Computed values

Formula & experimental value & Theory & Bulk modulus [GPa] \\
\hline
tetragonal stannous oxide & bulk modulus = 35 GPa & r2SCAN+rVV10 & 46 \\